DFT results

crystal & space group & case & method & remark & result \\
\hline
OH/H-terminated Si(100)-(2×1) (one of each per dimer, all OH on the same side of the dimer row) & - & reaction O-H* + SiMe3(NMe2) → O-SiMe3* + HNMe2 (SiMe3(NMe2) = (dimethylamino)trimethylsilane), 1.18 nm² periodic slab model & optB88-vdW//r2SCAN+rVV10 & r2SCAN+rVV10 missed its lab check on barriers & energy barrier with respect to the adsorbed state 0.54 eV; ΔE‡ relative to the separated reactants -0.42 eV \\
InGaZnO$_{4}$ & P2/m & complex formed by N replacing O and Sn replacing Ga, Ga and Zn ordered in rows, charge +1, spin 1/2, on the O site with 2 Ga and 2 Zn at a mean 2.03 Å, about C1 symmetry, nucleus: Zn with 3 O at 1.95 to 1.99 Å and 1 N at 1.98 Å, 1.98 Å from the atom with the most spin & r2SCAN on HSE06 geometries & the isotropic part lacks core polarization & a$_{iso}$(⁶⁷Zn) -20.9 MHz; Zn-67 anisotropic HFCC A$_{dip}$ (A∥ = A$_{iso}$ + 2A_dip) -1.86 MHz \\
bare Ru(0001) surface & - & reaction AlMe3 → AlMe2* + Me* (AlMe3 = trimethylaluminium) at a full inhibitor layer of bis(dimethylamino)dimethylsilane (bound by SiMe2(NMe2)2 → SiC6H17N2* + ½ H2; 1.9 per nm²), 1.57 nm² periodic slab model & r2SCAN+rVV10 & not checked against measurements; the inhibitors move aside, over an unknown barrier & reaction energy before product desorption, relative to the separated reactants -1.09 eV \\
polar orthorhombic (Pca21) ZrO$_{2}$ with Gd on 6.25% of the cation sites and compensating vacancies on 1.56% of the O sites & - & (111)-oriented film at +2% epitaxial strain, biaxial, one Zr$_{30}$Gd$_{2}$O$_{63}$ special quasirandom structure, uniform switching in which polar layers become spacers and vice versa & PBEsol & not checked against measurements & ferroelectric switching energy barrier 9.6 meV per formula unit; energy of the switched state referenced to the as-built state, dopants staying on the same sites -4.1 meV per formula unit; P$_{s}$ = ΔP/2 along the c axis 42.2 μC/cm2 \\
β-MoSi$_{2}$ & P6$_{2}$22 & interstitial Ta, growth conditions chosen to minimise the dopant's formation energy, Ta chemical potential -0.81 eV referenced to the element & r2SCAN with HSE06 band edges & an unsure finite-size correction; a lower state may be missing; not checked against measurements & ΔE$_{f}$(q = +3) with the Fermi energy at the VBM 9.40 eV; ΔE$_{f}$(q = +2) with the Fermi energy at the VBM 9.35 eV; ΔE$_{f}$(q = 0) with the Fermi energy at the VBM 9.34 eV \\
the aqueous cleavage of the Si-N bond of Si(OH)2F-NHSiH3 (a cluster model of silicon nitride) by water & - & 3 further explicit waters, in pure water, associative path & ωB97M-V/C-PCM//B3LYP-D4 & this method missed its lab check & Gibbs free energy of the reactant complex relative to the separated reactants at 25 °C 12.8 kJ mol⁻¹; free energy of the Si–O bond-forming transition state TS1 relative to the isolated reactants at 25 °C 38.2 kJ mol⁻¹; Gibbs free energy of the first intermediate (adduct) relative to the separated reactants at 25 °C 31.2 kJ mol⁻¹; G$_{rel}$ of intermediate 2 (adduct, 25 °C, reference: reactants at infinite separation) 53.0 kJ mol⁻¹; TS3 free energy referenced to the free reactants (H transfer, 25 °C) 65.4 kJ mol⁻¹; G$_{rel}$ of the 3rd intermediate (adduct, T = 25 °C, zero at isolated reactants) 5.9 kJ mol⁻¹ \\
pre-reaction complex of the gas-phase oxidative addition MoCl$_{4}$ + NH$_{3}$ → MoH(NH$_{2}$)Cl$_{4}$ & - & triplet spin state & ωB97X-D3(BJ) & - & length of the N–H bond that is cleaved in the reaction 1.02 angstrom; nitrogen-hydrogen bond order from Mayer analysis for the bond that the reaction breaks 0.96; separation of the molybdenum and nitrogen atoms between which the reaction forms a bond 2.27 angstrom; Mo-N Mayer bond order (bond formed by the reaction) 0.43; separation of the molybdenum and hydrogen atoms between which the reaction forms a bond 2.79 angstrom; Mo-H Mayer bond order (bond formed by the reaction) 0.00 \\
3-atom Ni cluster on bare β-Mo$_{2}$N(001) & - & lowest-energy structure found, unreacted with the surface & PBEsol & the same calculation in r2SCAN+rVV10 missed its lab check; rests on an intact structure that is metastable against reacting with the surface & binding energy per atom relative to isolated adatoms (positive = bound) 0.10 eV; single-atom removal energy, referenced to an isolated adatom on the surface 0.57 eV; energy per atom relative to the bulk metal 0.50 eV; E$_{b}$ = (E$_{slab}$ + n E$_{atom}$ − E$_{cluster}$/slab)/n 4.96 eV \\
Pca2₁ ZrO$_{2}$ with Y on 3.12% and Ta on 3.12% of the cation sites & - & fully relaxed, one Zr$_{30}$YTaO$_{64}$ special quasirandom structure (SQS), single-domain, x_1 along the long axis and x_3 along P, with P referenced to fluorite & PBEsol & not checked against measurements & piezoelectric charge constant d33 -2.6 pm/V; piezoelectric charge constant d31 -2.6 pm/V; piezoelectric charge constant d32 -2.9 pm/V; piezoelectric charge constant d15 -3.1 pm/V; piezoelectric charge constant d24 9.8 pm/V; clamped-film piezoelectric coefficient d33,f along c -4.39 pm/V \\
Ta(110) with Pb in a quarter of its top layer & - & - & r2SCAN+rVV10 & the added element's arrangement is assumed & d-band centre of top-layer Ta with respect to E$_{F}$ 1.12 eV \\
HfZrO$_{4}$ & Pc & oxygen–zirconium divacancy, polar orthorhombic phase, Hf and Zr in alternate (001) planes, charge -3, spin 1/2, on the O site with 1 Hf and 2 Zr at a mean 2.11 Å, about C1 symmetry, nucleus: Zr with 6 O at 2.00 to 2.28 Å, with the most spin & HSE06 & the isotropic part is numerically unsure by about 3 MHz; the isotropic part lacks core polarization & a$_{iso}$(⁹¹Zr) -80.8 MHz \\
free-standing (111) slab of nonpolar orthorhombic (Pbcn) HfO$_{2}$ with 5 cation layers & - & indexed with a = 4.9 Å, b = 5.7 Å, c = 5.2 Å, clean slab biaxially strained by -3% & r2SCAN+rVV10 & not checked against measurements & σ$_{11}$ for bulk material strained to match the film (axis 1 along the 6.93 Å in-plane cell edge, tension positive) -10.53 GPa; σ$_{22}$ for bulk material strained to match the film (axis 2 in-plane and perpendicular to the 6.93 Å cell edge, tension positive) -6.72 GPa; abs(σ$_{xy}$) of the bulk at equal strain (x ∥ 6.93 Å cell edge, xy = film plane) 2.67 GPa \\
bare Rh(111) & - & intact adsorbed PH3, coverage 1.01 per nm² & r2SCAN on r2SCAN+rVV10 geometries & at best metastable, as a reacted form is lower & Φ_(surface+adsorbate) 4.48 eV \\
amorphous phase of In-Ga-Zn-O with 2:3:1 cation stoichiometry & - & In atom (bonded to 6 O at 2.09 to 2.26 Å), pristine, quenched model 2 & LAK on r2SCAN geometries & such values missed their lab check, which had only other elements; a learned potential made the glass & nuclear quadrupole interaction constant C_Q(¹¹⁵In) -51 MHz \\
dried amorphous SiO2, with strained, exposed Si and 1.4 free OH per nm² & - & N atom (bonded to 3 C, and to Si of the surface) of intact adsorbed NMe3, coverage 0.69 per nm² & HSE06 ΔSCF on r2SCAN+rVV10 geometries & not checked against measurements; one small patch, and a learned potential made the glass; the surface is metastable, as it has a lower form & core-level N 1s binding-energy shift (relative to N bonded to 3 C in gaseous NMe3) 2.62 eV \\
α-Al2O3 & R-3c & Hf on Al's site, net spin 0 μB at charge +1 and 1 μB at charge 0 & DD-r2SCAN & such values missed their lab check & photoluminescence linewidth at 0 K for recombination of a conduction-band electron with the defect in charge state +1 0.73 eV; luminescence band width at 0 K for capture of a hole by the defect with charge 0 0.73 eV \\
gas-phase reaction [GaH2Cl]2 → 2 GaH2Cl & - & - & ωB97M-V//PBE0-D3(BJ) & not checked against measurements & enthalpy change of dissociation at 298 K 105.5 kJ mol⁻¹; free energy change ΔG for the reaction at 298 K, 1 bar 58 kJ mol⁻¹; free energy change ΔG for the reaction at 500 K, 1 bar 25 kJ mol⁻¹; free energy change ΔG for the reaction at 700 K, 1 bar -6 kJ mol⁻¹ \\
LiB & P6$_{3}$/mmc & - & LAK & not checked against measurements; the lattice has imaginary phonons at 295 K in one or more functionals & spin-summed Fermi surface area 17.4 Å⁻²; average Fermi velocity 8.72 ×10⁵ m/s; density of states at the Fermi level 0.173 states/(eV atom) \\
Nb-doped InGaZnO$_{4}$ (R3m, 11.1% of Ga sites substituted, 1.4×10²¹ cm⁻³) & - & crystal with separate Ga and Zn layers, neutral dopants in a periodic supercell, undoped r2SCAN lattice parameters, C$_{s}$ site symmetry, without SOC & r2SCAN & not checked against measurements; another form is close in energy, and other methods may prefer it & mean energy of the minority-spin Nb d level in the conduction band (above the valence band edge) 4.49 eV; bottom of the minority-spin Nb d level in the conduction band (above the valence band edge) 4.04 eV; top of the minority-spin Nb d level in the conduction band (above the valence band edge) 4.86 eV; electron occupancy of the spin-down (minority) Nb d level in the conduction band 0.0 %; share on Nb of the minority-spin Nb d level in the conduction band 60 % \\
an isolated pair of neutral Na and Ag atoms & - & lowest electronic state found, spin-unrestricted & scalar-relativistic r2SCAN & - & expectation value of S² at a separation of 1.8 Å 0.00; expectation value of S² at a separation of 2 Å 0.00; expectation value of S² at a separation of 2.2 Å 0.00 \\
aqueous [Cu(C2H3N)(H2O)3]⁺ & - & distorted tetrahedral, singlet, ligand bound by 1 N; ligand, in any protonation state: acetonitrile & B3LYP-D4/C-PCM with no outer waters & - & harmonic wavenumber of the highest-frequency mode 3837 cm^-1 \\
GaN (wurtzite), Zn content 25% and Nb content 12.5% of cation sites & - & no applied stress, one SQS realization with cell contents Ga$_{30}$Zn$_{12}$Nb$_{6}$N$_{48}$, uniformly poled (one domain) & PBEsol & not checked against measurements & C$_{11}$ 281 GPa; C$_{12}$ 125 GPa; C$_{13}$ 102 GPa; C$_{33}$ 284 GPa; C$_{44}$ 69 GPa \\
cleavage of the W–O bond by aqueous OH⁻ in the WO$_{2}$(OH)-OWO$_{2}$OH cluster model of WO$_{3}$ & - & hydrolysis reaction, 6 additional explicit waters, etchant concentration 1 mol/L & ωB97M-V/SMD//B3LYP-D4 & this method missed its lab check; the metal has fewer neighbors than in many solids, so may react far more easily than its film; the metal may hold too few waters; ωB97M-V's barriers on metals are below measured ones; forms with a further bridge, which can be much lower, were left out & gas-phase electronic component of the free-energy barrier at 25 °C 27.9 kJ mol⁻¹; continuum solvation term of the activation Gibbs energy ΔG‡ at 25 °C -3.4 kJ mol⁻¹; zero-point vibrational energy (ZPVE) contribution to the Gibbs energy of activation at 25 °C -7.5 kJ mol⁻¹; ΔH$_{therm}$ contribution to ΔG‡(25 °C) 0.4 kJ mol⁻¹; entropic contribution (−TΔS‡) to the Gibbs free energy of activation at 25 °C -1.1 kJ mol⁻¹ \\
bcc W & - & substitutional Y atom & PBEsol & this method missed its lab check & diagonal component of the isotropic elastic dipole tensor, P$_{11}$ = P$_{22}$ = P$_{33}$ (positive for lattice expansion) 12.6 eV \\